Calculations on the reaction Ru(EtCp)2 → C14H17Ru* + H* (by C-H scission; Ru(EtCp)2 = bis(ethylcyclopentadienyl)ruthenium) at a full inhibitor layer of acetic acid (bound by AcOH → C2H3O2* + ½ H2; 7.6 per nm²) on clean ruthenium (0001) surface (1.57 nm² slab cell, gas phase at 10 Pa) with transition-state theory on r2SCAN+rVV10 (remark: not checked against measurements; from a constrained structure, not a true saddle; the final products' energy is unknown; the inhibitors move aside, over an unknown barrier; with estimated vibrations) yield a log10 of the net rate per site in s⁻¹, ignoring competing reactions (150 °C) of -35.0, a log10 of the net rate per site in s⁻¹, ignoring competing reactions (250 °C) of -28.6 and a log10 of the net rate per site in s⁻¹, ignoring competing reactions (350 °C) of -24.3.

Calculations on the reaction O-H* + CoCp(CO)2 → O-Co(CO)2* + CpH (CoCp(CO)2 = dicarbonyl(cyclopentadienyl)cobalt) on amorphous SiO2 with a methylated surface, used as a model of SiOCH, having 2.8 Si-CH3 and 1.4 OH per square nanometer (1.45 nm² slab cell, gas phase at 10 Pa) with transition-state theory on optB88-vdW//r2SCAN+rVV10 (remark: r2SCAN+rVV10 missed its lab check on sticking probabilities; a structure isn't fully relaxed; one patch of a glass that a learned potential made; the slab may have a lower form) yield a log10 of the net rate per site in s⁻¹, ignoring competing reactions (150 °C) of -10.8, a log10 of the net rate per site in s⁻¹, ignoring competing reactions (250 °C) of -8.4, a log10 of the net rate per site in s⁻¹, ignoring competing reactions (350 °C) of -7.1 and a log10 of the net rate per site in s⁻¹, ignoring competing reactions (450 °C) of -6.2.

Calculations on the reaction O-H* + HfCp2Me2 → O-Hf(C5H5)2Me* + CH4 (HfCp2Me2 = bis(cyclopentadienyl)dimethylhafnium) on a-Al2O3 with a surface OH coverage of 7.2 per nm² (1.11 nm² slab cell, gas phase at 10 Pa) with transition-state theory on optB88-vdW//r2SCAN+rVV10 (remark: r2SCAN+rVV10 missed its lab check on sticking probabilities; includes a surface proton's move; one patch of a glass that a learned potential made; the slab has a lower form) yield a log10 of the net rate per site in s⁻¹, ignoring competing reactions (150 °C) of 4.1, a log10 of the net rate per site in s⁻¹, ignoring competing reactions (250 °C) of 4.1, a log10 of the net rate per site in s⁻¹, ignoring competing reactions (350 °C) of 3.7 and a log10 of the net rate per site in s⁻¹, ignoring competing reactions (450 °C) of 3.1.

Calculations on the reaction MoOF4 → MoOF3* + F* at a full inhibitor layer of acetylacetone (enol) (bound by Hacac → C5H7O2* + ½ H2; 3.4 per nm²), less one molecule per cell, on bare TiN(100) (1.78 nm² cell, gas at 10 Pa) with transition-state theory on optB88-vdW//r2SCAN+rVV10 (remark: not checked against measurements; its electronic state is in doubt; with estimated vibrations) yield a log10 of the net rate per site in s⁻¹, ignoring competing reactions (250 °C) of 4.2, a log10 of the net rate per site in s⁻¹, ignoring competing reactions (400 °C) of 4.2 and a log10 of the net rate per site in s⁻¹, ignoring competing reactions (550 °C) of 4.1.

Calculations on the reaction [C5H9O2]* + Hf(NMe2)4 → NMe2* + [C5H9O2]Hf(NMe2)3 (Hf(NMe2)4 = tetrakis(dimethylamido)hafnium) at a full inhibitor layer of pivalic acid (bound by tBuCOOH + NH2* → C5H9O2* + NH3; 3.4 per nm²), less one molecule per cell, on amorphous Si3N4 with 4.3 NH2 and 4.3 NH per nm² (1.16 nm² cell, gas at 10 Pa) with transition-state theory on r2SCAN+rVV10 (remark: not checked against measurements; from a constrained structure, not a true saddle; its edge-sharing tetrahedra may be unusually reactive; one patch of a glass that a learned potential made; the final products' energy is unknown; the slab has a lower form; with estimated vibrations) yield a log10 of the net rate per site in s⁻¹, ignoring competing reactions (150 °C) of -41.3, a log10 of the net rate per site in s⁻¹, ignoring competing reactions (250 °C) of -34.7 and a log10 of the net rate per site in s⁻¹, ignoring competing reactions (350 °C) of -30.2.

Calculations on the reaction MoCl5 → MoCl4* + Cl* at a full inhibitor layer of butanethiol (bound by BuSH → C4H9* + S* + ½ H2; 2.7 per nm²), less one molecule per cell, on clean tungsten (110) surface (1.48 nm² slab cell, gas phase at 10 Pa) with transition-state theory on rev-vdW-DF2//r2SCAN+rVV10 (remark: not checked against measurements; an unconfirmed saddle; the product can fall back, so it assumes a further step that takes 1 s; with estimated vibrations) yield a log10 of the net rate per site in s⁻¹, ignoring competing reactions (250 °C) of 1.3, a log10 of the net rate per site in s⁻¹, ignoring competing reactions (400 °C) of 1.2 and a log10 of the net rate per site in s⁻¹, ignoring competing reactions (550 °C) of 1.2.

With transition-state theory on optB88-vdW//r2SCAN+rVV10, we obtain for the reaction O-H* + Hf(NMe2)4 → O-Hf(NMe2)3* + HNMe2 (Hf(NMe2)4 = tetrakis(dimethylamido)hafnium) at a full inhibitor layer of (dimethylamino)trimethylsilane (bound by SiMe3(NMe2) + H* → SiC3H9* + C2H7N; 3.4 per nm²), less one molecule per cell, on a-TiO2 with a surface OH coverage of 4.1 per nm² (1.46 nm² slab cell, gas phase at 10 Pa) (remark: not checked against measurements; one patch of a glass that a learned potential made; with estimated vibrations) a log10 of the net rate per site in s⁻¹, ignoring competing reactions (150 °C) of 4.1, a log10 of the net rate per site in s⁻¹, ignoring competing reactions (250 °C) of 3.8 and a log10 of the net rate per site in s⁻¹, ignoring competing reactions (350 °C) of 2.4.

Calculations on the reaction Ru(tmm)(CO)3 → Ru(tmm)(CO)3* (between the inhibitors; Ru(tmm)(CO)3 = tricarbonyl(trimethylenemethane)ruthenium) at a full inhibitor layer of ethanol (bound by EtOH → C2H5O* + ½ H2; 5.9 per nm²), less one molecule per cell, on clean molybdenum (110) surface (1.54 nm² slab cell, gas phase at 10 Pa) with transition-state theory on r2SCAN+rVV10 (remark: not checked against measurements; a lower path may exist; from a constrained structure, not a true saddle; the inhibitors move aside, over an unknown barrier; the reference layer relaxed to a lower form; the top may be a constrained point on the way into the layer; with estimated vibrations) yield a log10 of the net rate per site in s⁻¹, ignoring competing reactions (150 °C) of -12.5, a log10 of the net rate per site in s⁻¹, ignoring competing reactions (250 °C) of -10.6 and a log10 of the net rate per site in s⁻¹, ignoring competing reactions (350 °C) of -9.2.

With transition-state theory on ωB97M-V//r2SCAN+rVV10, we obtain for the reaction butanal → butanal* (bound by its C and its O) on amorphous MoO3, OH coverage 4.1 nm⁻² (native MoOx model) (1.46 nm² slab cell, gas phase at 10 Pa) (remark: r2SCAN+rVV10 missed its lab check on sticking probabilities; a lower path may exist; one patch of a glass that a learned potential made; the product can fall back, so it assumes a further step that takes 1 s; with estimated vibrations) a log10 of the net rate per site in s⁻¹, ignoring competing reactions (150 °C) of -8.1, a log10 of the net rate per site in s⁻¹, ignoring competing reactions (250 °C) of -9.3, a log10 of the net rate per site in s⁻¹, ignoring competing reactions (350 °C) of -10.2 and a log10 of the net rate per site in s⁻¹, ignoring competing reactions (450 °C) of -10.8.

Calculations on the reaction [C5H7O2]* + HfCp2Me2 → Me* + [C5H7O2]Hf(C5H5)2Me* (HfCp2Me2 = bis(cyclopentadienyl)dimethylhafnium) at a full inhibitor layer of acetylacetone (enol) (bound by Hacac + OH* → C5H7O2* + H2O; 3.3 per nm²) on a-HfO2 with a surface OH coverage of 6.7 per nm² (1.19 nm² slab cell, gas phase at 10 Pa) with transition-state theory on ωB97M-V//r2SCAN+rVV10 (remark: not checked against measurements; a higher saddle may lie on the way; a product has no bond to the surface, and might desorb; an unconfirmed saddle; one patch of a glass that a learned potential made; the product can fall back, so it assumes a further step that takes 1 s; with estimated vibrations) yield a log10 of the net rate per site in s⁻¹, ignoring competing reactions (150 °C) of -15.6, a log10 of the net rate per site in s⁻¹, ignoring competing reactions (250 °C) of -13.7 and a log10 of the net rate per site in s⁻¹, ignoring competing reactions (350 °C) of -13.9.

With transition-state theory on optB88-vdW//r2SCAN+rVV10, we obtain for the reaction [C2H3O2]* + HfCp2Cl2 → Cl* + [C2H3O2]Hf(C5H5)2Cl* (HfCp2Cl2 = dichlorobis(cyclopentadienyl)hafnium) at a full inhibitor layer of acetic acid (bound by AcOH → C2H3O2* + ½ H2; 6.7 per nm²) on clean copper (111) surface (1.48 nm² slab cell, gas phase at 10 Pa) (remark: not checked against measurements; a higher saddle may lie on the way; a surface atom is drawn up, over an unknown barrier; an unconfirmed saddle; the product can fall back, so it assumes a further step that takes 1 s; with estimated vibrations) a log10 of the net rate per site in s⁻¹, ignoring competing reactions (150 °C) of -17.9, a log10 of the net rate per site in s⁻¹, ignoring competing reactions (250 °C) of -17.2 and a log10 of the net rate per site in s⁻¹, ignoring competing reactions (350 °C) of -16.7.

Calculations on the reaction O-H* + MoO2Br2 → O-MoO2Br* + HBr on amorphous Ta2O5 with 4.7 OH per nm² (1.27 nm² cell, gas at 10 Pa) with transition-state theory on ωB97M-V//r2SCAN+rVV10 (remark: r2SCAN+rVV10 missed its lab check on sticking probabilities; a lower path may exist; includes a surface proton's move; one patch of a glass that a learned potential made; the product isn't quite the equation's; the slab has a lower form; with estimated vibrations) yield a log10 of the net rate per site in s⁻¹, ignoring competing reactions (150 °C) of 4.2, a log10 of the net rate per site in s⁻¹, ignoring competing reactions (250 °C) of 4.1, a log10 of the net rate per site in s⁻¹, ignoring competing reactions (350 °C) of 4.0 and a log10 of the net rate per site in s⁻¹, ignoring competing reactions (450 °C) of 3.8.